First-principles data

Calculations on D03 Cu₃Sb with r2SCAN meta-GGA yield a nearest neighbours (Cu–Cu) of 2.67 Å and a nearest neighbours (Cu–Sb) of 2.67 Å.

Calculations on Mn₂FeV₃P₆O₂₄ [P1] with r²SCAN+U yield a nearest neighbours (P–O) of 1.50 Å, a nearest neighbours (V–O) of 1.86 Å, a nearest neighbours (Fe–O) of 1.92 Å and a nearest neighbours (Mn–O) of 2.19 Å.

With r2SCAN meta-GGA, we obtain for ZnNi₆Sc₁₂ [Im3̄] a nearest neighbours (Ni–Ni) of 2.33 Å, a nearest neighbours (Sc–Ni) of 2.46 Å and a nearest neighbours (Sc–Zn) of 3.13 Å.

With r²SCAN+rVV10, we obtain for C₁₂H₂₂N₁₀O₈ [P1̄] a nearest neighbours (C–C) of 1.37 Å.

Calculations on CdHg₂La [Fm3̄m] with r2SCAN meta-GGA yield a nearest neighbours (Hg–Cd) of 3.20 Å and a nearest neighbours (La–Hg) of 3.20 Å.

With r2SCAN meta-GGA, we obtain for Zn₄SrGe₃ [P4/mmm] a nearest neighbours (Ge–Ge) of 2.51 Å, a nearest neighbours (Zn–Ge) of 2.56 Å and a nearest neighbours (Sr–Ge) of 3.37 Å.

With r2SCAN meta-GGA, we obtain for CdSrB₂O₅ [C2/c] a nearest neighbours (B–O) of 1.35 Å, a nearest neighbours (Cd–O) of 2.25 Å and a nearest neighbours (Sr–O) of 2.50 Å.

With r2SCAN meta-GGA, we obtain for RhKSeS [R3m] a nearest neighbours (Rh–S) of 2.45 Å, a nearest neighbours (Rh–Se) of 2.49 Å and a nearest neighbours (K–S) of 3.14 Å.

With r²SCAN+rVV10, we obtain for C₄H₁₄CuK₂N₆O₈ [P2₁/c] a nearest neighbours (O–H) of 0.98 Å, a nearest neighbours (N–H) of 1.01 Å, a nearest neighbours (C–O) of 1.27 Å, a nearest neighbours (Cu–N) of 1.95 Å and a nearest neighbours (K–O) of 2.65 Å.

Calculations on Zr6MoIr5 [Cmmm] with r2SCAN meta-GGA yield a nearest neighbours (Zr–Ir) of 2.84 Å and a nearest neighbours (Zr–Mo) of 2.85 Å.

With r2SCAN meta-GGA, we obtain for BaCu3Ga2 [C2/m] a nearest neighbours (Cu–Cu) of 2.39 Å, a nearest neighbours (Cu–Ga) of 2.44 Å and a nearest neighbours (Ba–Cu) of 3.15 Å.

With r2SCAN meta-GGA, we obtain for Pt₄TiLa₂Si₃ [P4̄m2] a nearest neighbours (Pt–Si) of 2.42 Å, a nearest neighbours (Ti–Pt) of 2.54 Å and a nearest neighbours (La–Pt) of 3.28 Å.

Calculations on U2Ir2In [P4/mbm] with r2SCAN meta-GGA yield a nearest neighbours (U–Ir) of 2.78 Å and a nearest neighbours (Ir–In) of 2.97 Å.

Calculations on C5HN7 [P21/c] with r²SCAN+rVV10 yield a nearest neighbours (H–N) of 1.03 Å, a nearest neighbours (N–N) of 1.12 Å and a nearest neighbours (C–N) of 1.15 Å.

With r²SCAN+U, we obtain for VSrLiF₆ [P312] a nearest neighbours (V–F) of 1.94 Å, a nearest neighbours (Li–F) of 2.03 Å and a nearest neighbours (Sr–F) of 2.43 Å.

With r2SCAN meta-GGA, we obtain for Sn₄Rh₂Ba₃ [C2/m] a nearest neighbours (Rh–Sn) of 2.60 Å, a nearest neighbours (Ba–Rh) of 3.48 Å and a nearest neighbours (Ba–Sn) of 3.60 Å.

With r2SCAN meta-GGA, we obtain for NaLiRuO3 [C2/m] a nearest neighbours (Ru–O) of 1.96 Å, a nearest neighbours (Li–O) of 2.06 Å and a nearest neighbours (Na–O) of 2.31 Å.

With r2SCAN meta-GGA, we obtain for GaTa₂Sb₃ [P4̄m2] a nearest neighbours (Ga–Sb) of 2.72 Å, a nearest neighbours (Ta–Ga) of 2.86 Å and a nearest neighbours (Ta–Sb) of 2.86 Å.

Calculations on SnP₂H₈Br₆ [Fm3̄m] with r²SCAN+rVV10 yield a nearest neighbours (P–H) of 1.40 Å and a nearest neighbours (Sn–Br) of 2.63 Å.

Calculations on LaRh2Bi2 [P21/m] with r2SCAN meta-GGA yield a nearest neighbours (Rh–Bi) of 2.65 Å and a nearest neighbours (La–Rh) of 2.96 Å.

Calculations on InK₂CsCl₄ [P2/m] with r²SCAN+rVV10 yield a nearest neighbours (K–Cl) of 3.08 Å, a nearest neighbours (In–Cl) of 3.25 Å and a nearest neighbours (Cs–Cl) of 3.35 Å.

Calculations on Nd[B(OH)₄](SO₄)·2H₂O [P2₁/m] with r²SCAN+rVV10 yield a nearest neighbours (H–O) of 0.97 Å, a nearest neighbours (B–O) of 1.46 Å, a nearest neighbours (S–O) of 1.46 Å and a nearest neighbours (Nd–O) of 2.41 Å.

With r2SCAN meta-GGA, we obtain for Mo₂W₅Nb₅ [C2/m] a nearest neighbours (W–Mo) of 2.74 Å, a nearest neighbours (Nb–Mo) of 2.75 Å, a nearest neighbours (W–W) of 2.76 Å and a nearest neighbours (Nb–W) of 2.77 Å.

With r2SCAN meta-GGA, we obtain for AgNa₃H₄ [Pmn2₁] a nearest neighbours (Ag–H) of 1.83 Å and a nearest neighbours (Na–H) of 2.17 Å.